r²SCAN+rVV10 gives an α-In2Se3-type monolayer of In2SSe2 (S-In-Se-In-Se from the bottom) (the polar form is the one with its fourfold metal below, uniform polarization reversal at fixed lattice) (remark: not checked against measurements) a forward switching barrier from the polar form of 31.81 meV per 5-atom cell and a switching barrier back from the reversed form of 25.05 meV per 5-atom cell.
RPBE on r²SCAN geometries predicts that La migration by the vacancy mechanism in MoSi2 (I4/mmm) (on Si's site, paired with a vacancy of Si) (remark: the same calculation in r2SCAN missed its lab check; may not be converged with the cell's size) has an extrinsic diffusion activation energy (fixed vacancy concentration) of -0.44 eV.
HSE06 gives rhenium incorporated on the gallium sublattice in InGaZnO₄ (indium gallium zinc oxide) (P2/m) (Ga and Zn ordered in rows, charge +2, spin 1, about Cs symmetry, nucleus: O with 1 Re at 1.96 Å and 3 In at 2.25 to 2.31 Å, 1.96 Å from the atom with the most spin) an isotropic part of the ¹⁷O hyperfine tensor of -2.33 MHz, an A_dip(¹⁷O) (A∥ = A_iso + 2A_dip) of 4.85 MHz, a ¹⁷O quadrupole coupling constant of -2.51 MHz, a quadrupole asymmetry parameter of 0.00, a net spin within the atom's Voronoi cell of 0.117 electrons and a spin-up minus spin-down s occupation in the atom's PAW sphere of 0.001 electrons.
HSE06 ΔSCF on r²SCAN+rVV10 geometries gives a Ta atom (bonded to 5 Cl, and to N of the surface) of intact adsorbed TaCl5 on Si(100)-(2×1):H,NH₂ with one of each on every dimer and all NH₂ along the same edge of the row (coverage 0.85 per nm²) (remark: its lab check passed, but had no case like this; its calibration, in a metal, may not carry over; less sure, as electrons probably drifted into a level that the hole pulls down; less sure for a transition metal in a compound) a Ta 4f7/2 BE (vs. E_vac of the adsorbate-free surface, one-point calibration to experiment) of 30.77 eV.
r²SCAN ΔSCF on r²SCAN+rVV10 geometries gives a surface Mg atom (bonded to 4 O, and to 2 F of the adsorbate; level with the adsorbate-free surface's top heavy atom) beside the adsorbed product of the step WF6 → WF5* + F* on clean MgO(100) (coverage 0.71 per nm²) (remark: its lab check passed, but had no case like this; its calibration, in a metal, may not carry over; the product may have lower forms) a Mg 2p3/2 BE (vs. E_vac of the adsorbate-free surface, one-point calibration to experiment) of 53.78 eV.
r²SCAN predicts that copper on the zinc sublattice at a threading edge dislocation with b = 1/3⟨11-20⟩ in ZnO (zinc(II) oxide) (P6₃mc) (Burgers vector 1/3⟨11-20⟩, line along [0001], glide plane (1-100), core structure: 8 ring, one defect per 10.4 Å of line) (remark: this method missed its lab check in Si) has a defect–dislocation binding energy for q = 0, positive for attraction of 0.87 eV.
rev-vdW-DF2 predicts that Pt(CH3)2(cod) adsorbed on Pt(111) (cod: 1,5-cyclooctadiene) has a minimum Pt-Pt bond length between adsorbate and surface of 2.58 angstrom, a minimum bond length from adsorbed-species carbon to surface platinum of 2.13 angstrom, a longest intra-adsorbate Pt-C bond length of 2.32 angstrom and a longest C–C bond in the adsorbed species of 1.54 angstrom.
LAK on r²SCAN geometries gives an O atom (bonded to 2 In and 1 Ga; 3.93 Å from the defect) at interstitial H (charge -1; as a hydroxyl; nearest metals Zn at 2.3 Å, In at 2.5 Å, Zn at 2.6 Å, In at 2.8 Å and In at 2.8 Å) in non-crystalline In–Ga–Zn oxide with [In]:[Ga]:[Zn] = 2:1:3 (remark: such values missed their lab check; a learned potential made the glass; it may ionize in a larger cell; metals trap two of the electrons, and in HSE06 such forms are almost never as stable as charge +1) a ¹⁷O quadrupole coupling constant (C_Q) of 3.75 MHz.
PBEsol gives an additional O atom in a-VN (begun with parallel moments, in one cell, at the highest saddle of the easiest endless path, with nearby atoms V 1.93, V 1.98, V 2.00 Å away, without zero-point energy) (remark: not checked against measurements; for H in metallic glasses such barriers are mostly above the measured ones; a learned potential made the glass) an energy barrier to permeation per permeating atom measured from gas-phase O₂ (S = 1) of -1.24 eV.
r²SCAN + harmonic transition-state theory gives diffusion of interstitial chlorine in Al₃Ni₂ (P3̄m1) (in the fastest direction, within the (001) plane, under 1 bar each of HCl and H2, as if the solution stayed dilute and no compound formed) (remark: not checked against measurements; the lowest interstitial has a host atom off its site, which may take a high barrier to reach; in the undisturbed crystal it would dissolve less, bind to vacancies much more strongly and perhaps move faster; one hop wasn't confirmed by a DFT saddle, so a barrier may be higher; reaching this path from the most stable site may cost more) a log₁₀ of the permeability Φ (atoms m⁻¹ s⁻¹) at 100 °C of -37.9, a log₁₀ of the permeability Φ (atoms m⁻¹ s⁻¹) at 400 °C of -13.2 and a log₁₀ of the permeability Φ (atoms m⁻¹ s⁻¹) at 800 °C of -1.7.
PBE0-D3(BJ)//ωB97X-D3(BJ) gives an intermediate of the gas-phase ligand exchange NbI5 + BCl3 → NbClI4 + BCl2I (singlet, with both the old and the new bonds) (remark: not checked against measurements) a ΔH(298 K) relative to separated reactants of 1.3 kJ mol⁻¹.
r²SCAN+rVV10 with HSE06 band edges gives F on Sb's site in Al2SbAs (P-4m2) (an ordered alloy) a zero-phonon line for electron capture in charge state +2 of 1.01 eV, a Franck–Condon relaxation energy on electron trapping by the +2 charge state of 0.46 eV, a mean phonon energy ħω for electron capture at q = +2 of 17 meV, a lower bound on the Huang–Rhys factor S for electron capture in charge state +2 of 26.9, a classical barrier for nonradiative electron capture in the +2 charge state of 0.16 eV and a FWHM at 300 K of the luminescence from electron capture by a centre of charge +2 of 0.37 eV.